Computed values

m-zirconia, Ga on the Zr site complexed with Hf on the Zr site, charge 0, spin 1/2, about C1 symmetry, nucleus: O with 1 Ga at 2.17 Å and 2 Zr at 2.28 to 2.29 Å, with the most spin
functional: HSE06
remark: a lower, rearranged state exists
principal ¹⁷O hyperfine value (smallest in size): 80.1 MHz
principal ¹⁷O hyperfine value (middle in size): 82.3 MHz
principal ¹⁷O hyperfine value (largest in size): -307 MHz
core-polarization part of the isotropic ¹⁷O hyperfine coupling: 111 MHz